trirutile Li2TiF6 by PBEsol0 → calculated smallest direct gap 7.440 eV
ordered SnS0.25Se0.75 (Pm) by rev-vdW-DF2 → formation energy -0.50 eV/atom